{"formula": "Ca3PI3", "sg": "I4132", "xc": "r2SCAN+rVV10 shifted to the HSE06 gap", "refractive index at long wavelengths": 2.17, "electronic permittivity": 4.72, "refractive index at 589 nm": 2.30, "Abbe number": 11, "onset of direct absorption at 1 per μm [eV]": 3.10, "calculated onset above band gap [eV]": 0.20}
{"formula": "RbK5Cl6", "sg": "C2/m", "xc": "r2SCAN+rVV10 shifted to the HSE06 gap", "refractive index at long wavelengths": 1.54, "electronic permittivity": 2.38, "refractive index at 589 nm": 1.56, "birefringence at long wavelengths": 0.000, "birefringence at 589 nm": 0.000, "Abbe number": 51}
{"formula": "CsAsF6", "sg": "R-3, No. 148", "xc": "r2SCAN shifted to the HSE06 gap", "refractive index at long wavelengths": 1.43, "electronic permittivity": 2.03, "refractive index at 589 nm": 1.43, "birefringence at long wavelengths": 0.005, "birefringence at 589 nm": 0.005, "Abbe number": 100}
{"formula": "LaBiOSe2", "sg": "P4/nmm", "xc": "r2SCAN+rVV10 shifted to the HSE06 gap", "refractive index at long wavelengths": 3.81, "electronic permittivity": 14.5, "refractive index at 589 nm": 3.24, "birefringence at long wavelengths": 1.214, "birefringence at 589 nm": 0.152, "onset of direct absorption at 1 per μm [eV]": 1.02}
{"formula": "CaHfTeO6", "sg": "P-31c, No. 163", "xc": "r2SCAN shifted to the HSE06 gap", "refractive index at long wavelengths": 1.85, "electronic permittivity": 3.41, "refractive index at 589 nm": 1.87, "birefringence at long wavelengths": 0.103, "birefringence at 589 nm": 0.110, "Abbe number": 45}
{"formula": "Ac2AuP2O", "sg": "C2/m, No. 12", "xc": "r2SCAN shifted to the HSE06 gap", "refractive index at long wavelengths": 3.42, "electronic permittivity": 11.7, "refractive index at 589 nm": 3.68, "birefringence at long wavelengths": 0.772, "birefringence at 589 nm": 0.973, "onset of direct absorption at 1 per μm [eV]": 0.92}
{"formula": "stannite Cu2ZnSiSe4", "xc": "r2SCAN shifted to the HSE06 gap", "refractive index at long wavelengths": 2.74, "electronic permittivity": 7.48, "refractive index at 589 nm": 3.03, "birefringence at long wavelengths": 0.091, "birefringence at 589 nm": 0.245, "onset of direct absorption at 1 per μm [eV]": 1.62}
{"formula": "AcPdIrO6", "sg": "P-31c, No. 163", "xc": "r2SCAN shifted to the HSE06 gap", "refractive index at long wavelengths": 2.66, "electronic permittivity": 7.07, "refractive index at 589 nm": 3.88, "birefringence at long wavelengths": 0.267, "birefringence at 589 nm": 0.704, "onset of direct absorption at 1 per μm [eV]": 1.68}
{"formula": "NaMnCl3", "sg": "R-3", "xc": "r2SCAN+U shifted to the HSE06 gap", "refractive index at long wavelengths": 1.70, "electronic permittivity": 2.89, "refractive index at 589 nm": 1.72, "birefringence at long wavelengths": 0.010, "birefringence at 589 nm": 0.011, "Abbe number": 44}
{"formula": "Tl2ZnBr8", "sg": "C2/m, No. 12", "xc": "r2SCAN+rVV10 shifted to the HSE06 gap", "refractive index at long wavelengths": 2.10, "electronic permittivity": 4.42, "refractive index at 589 nm": 2.27, "birefringence at long wavelengths": 0.189, "birefringence at 589 nm": 0.214, "onset of direct absorption at 1 per μm [eV]": 2.40}
{"formula": "BaIn2O4", "sg": "Fd-3m, No. 227", "xc": "r2SCAN shifted to the HSE06 gap", "refractive index at long wavelengths": 1.95, "electronic permittivity": 3.81, "refractive index at 589 nm": 2.00, "Abbe number": 25, "onset of direct absorption at 1 per μm [eV]": 3.61, "calculated onset above band gap [eV]": 0.54}
{"formula": "Ag2PdF5", "sg": "C2/c, No. 15", "xc": "r2SCAN shifted to the HSE06 gap", "refractive index at long wavelengths": 2.01, "electronic permittivity": 4.05, "refractive index at 589 nm": 2.22, "birefringence at long wavelengths": 0.330, "birefringence at 589 nm": 0.636, "Abbe number": 4.4}
{"formula": "Cs2PCl6", "sg": "Fm-3m", "xc": "r2SCAN+rVV10 shifted to the HSE06 gap", "refractive index at long wavelengths": 2.19, "electronic permittivity": 4.79, "refractive index at 589 nm": 1.82, "onset of direct absorption at 1 per μm [eV]": 1.07, "calculated onset above band gap [eV]": 0.42, "onset of direct absorption at 10 per μm [eV]": 1.07}
{"formula": "NaLiGeSe3", "sg": "Cmcm, No. 63", "xc": "r2SCAN+rVV10 shifted to the HSE06 gap", "refractive index at long wavelengths": 2.44, "electronic permittivity": 5.94, "refractive index at 589 nm": 2.56, "birefringence at long wavelengths": 0.015, "birefringence at 589 nm": 0.442, "onset of direct absorption at 1 per μm [eV]": 1.36}
{"formula": "C6H14O9", "sg": "C2/c", "xc": "r2SCAN+rVV10 shifted to the HSE06 gap", "refractive index at long wavelengths": 1.58, "electronic permittivity": 2.51, "refractive index at 589 nm": 1.59, "birefringence at long wavelengths": 0.050, "birefringence at 589 nm": 0.053, "Abbe number": 76}
{"formula": "K2Na2Gd4Nb2O13", "sg": "C2/c", "xc": "r2SCAN shifted to the HSE06 gap", "refractive index at long wavelengths": 1.90, "electronic permittivity": 3.60, "refractive index at 589 nm": 1.93, "birefringence at long wavelengths": 0.013, "birefringence at 589 nm": 0.015, "Abbe number": 40}
{"formula": "alpha-B", "sg": "R-3m, No. 166", "xc": "r2SCAN shifted to the HSE06 gap", "refractive index at long wavelengths": 2.95, "electronic permittivity": 8.72, "refractive index at 589 nm": 3.12, "birefringence at long wavelengths": 0.366, "birefringence at 589 nm": 0.437, "onset of direct absorption at 1 per μm [eV]": 3.35, "expt.": "B (beta-rhombohedral, R-3m): electronic permittivity 8.4 (polycrystal, short-wavelength side of the 21 um absorption band); B (phase not stated): refractive index 3.08"}
{"formula": "Tl3WI2Br6", "sg": "P-1, No. 2", "xc": "r2SCAN+U+rVV10 shifted to the HSE06 gap", "refractive index at long wavelengths": 2.95, "electronic permittivity": 8.71, "refractive index at 589 nm": 2.44, "birefringence at long wavelengths": 1.142, "birefringence at 589 nm": 0.783, "onset of direct absorption at 1 per μm [eV]": 0.46}
{"formula": "Ca2AlNbO6", "sg": "I4/m", "xc": "r2SCAN shifted to the HSE06 gap", "refractive index at long wavelengths": 2.04, "electronic permittivity": 4.15, "refractive index at 589 nm": 2.09, "birefringence at long wavelengths": 0.021, "birefringence at 589 nm": 0.021, "Abbe number": 30}
{"formula": "NpSe2BrCl", "sg": "P-1, No. 2", "xc": "r2SCAN+rVV10 shifted to the HSE06 gap", "refractive index at long wavelengths": 2.40, "electronic permittivity": 5.76, "refractive index at 589 nm": 2.29, "birefringence at long wavelengths": 0.184, "birefringence at 589 nm": 0.670, "onset of direct absorption at 1 per μm [eV]": 1.64}
{"formula": "Li2Ba6Pb3(P4O13)2(P2O7)2", "sg": "P-1, No. 2", "xc": "r2SCAN shifted to the HSE06 gap with spin–orbit coupling", "refractive index at long wavelengths": 1.71, "electronic permittivity": 2.92, "refractive index at 589 nm": 1.73, "birefringence at long wavelengths": 0.012, "birefringence at 589 nm": 0.013, "Abbe number": 49}
{"formula": "Rb2NaAlP2", "sg": "Ibam, No. 72", "xc": "r2SCAN+rVV10 shifted to the HSE06 gap", "refractive index at long wavelengths": 2.40, "electronic permittivity": 5.74, "refractive index at 589 nm": 2.64, "birefringence at long wavelengths": 0.078, "birefringence at 589 nm": 0.098, "onset of direct absorption at 1 per μm [eV]": 2.64}
{"formula": "Cs2AgBaCl5", "sg": "Cmc2_1, No. 36", "xc": "r2SCAN+rVV10 shifted to the HSE06 gap", "refractive index at long wavelengths": 1.69, "electronic permittivity": 2.84, "refractive index at 589 nm": 1.71, "birefringence at long wavelengths": 0.026, "birefringence at 589 nm": 0.030, "Abbe number": 42}
{"formula": "C13H21ClO4", "sg": "P-1, No. 2", "xc": "r2SCAN+rVV10 shifted to the HSE06 gap", "refractive index at long wavelengths": 1.60, "electronic permittivity": 2.55, "refractive index at 589 nm": 1.61, "birefringence at long wavelengths": 0.065, "birefringence at 589 nm": 0.068, "Abbe number": 64}
{"formula": "ordered BaSe0.5S0.5", "sg": "R3m, No. 160", "xc": "r2SCAN+rVV10 shifted to the HSE06 gap", "refractive index at long wavelengths": 2.16, "electronic permittivity": 4.67, "refractive index at 589 nm": 2.27, "birefringence at long wavelengths": 0.062, "birefringence at 589 nm": 0.083, "Abbe number": 13}
{"formula": "K3GdCl6", "sg": "R-3, No. 148", "xc": "r2SCAN+rVV10 shifted to the HSE06 gap", "refractive index at long wavelengths": 1.55, "electronic permittivity": 2.42, "refractive index at 589 nm": 1.57, "birefringence at long wavelengths": 0.000, "birefringence at 589 nm": 0.001, "Abbe number": 55}
{"formula": "Fr2SnBrCl5", "sg": "I4mm, No. 107", "xc": "r2SCAN+rVV10 shifted to the HSE06 gap", "refractive index at long wavelengths": 1.78, "electronic permittivity": 3.17, "refractive index at 589 nm": 1.81, "birefringence at long wavelengths": 0.020, "birefringence at 589 nm": 0.025, "Abbe number": 32}
{"formula": "Sr3Sc2(SeO3)6", "sg": "R-3c, No. 167", "xc": "r2SCAN shifted to the HSE06 gap", "refractive index at long wavelengths": 1.80, "electronic permittivity": 3.22, "refractive index at 589 nm": 1.82, "birefringence at long wavelengths": 0.109, "birefringence at 589 nm": 0.117, "Abbe number": 39}
{"formula": "K6HgSe4", "sg": "P6_3mc, No. 186", "xc": "r2SCAN+rVV10 shifted to the HSE06 gap", "refractive index at long wavelengths": 2.04, "electronic permittivity": 4.15, "refractive index at 589 nm": 2.23, "birefringence at long wavelengths": 0.012, "birefringence at 589 nm": 0.013, "onset of direct absorption at 1 per μm [eV]": 2.33}
{"formula": "KTl2BiBr6", "sg": "R3, No. 146", "xc": "r2SCAN+rVV10 shifted to the HSE06 gap", "refractive index at long wavelengths": 2.04, "electronic permittivity": 4.15, "refractive index at 589 nm": 2.13, "birefringence at long wavelengths": 0.035, "birefringence at 589 nm": 0.040, "Abbe number": 15}
{"formula": "RbCd4P3", "sg": "R-3m", "xc": "r2SCAN+rVV10 shifted to the HSE06 gap", "refractive index at long wavelengths": 3.21, "electronic permittivity": 10.3, "refractive index at 589 nm": 4.07, "birefringence at long wavelengths": 0.295, "birefringence at 589 nm": 0.053, "onset of direct absorption at 1 per μm [eV]": 0.65}
{"formula": "Ca2ScOsO6", "sg": "P21/c", "xc": "r2SCAN shifted to the HSE06 gap", "refractive index at long wavelengths": 2.22, "electronic permittivity": 4.92, "refractive index at 589 nm": 2.37, "birefringence at long wavelengths": 0.053, "birefringence at 589 nm": 0.110, "onset of direct absorption at 1 per μm [eV]": 2.71}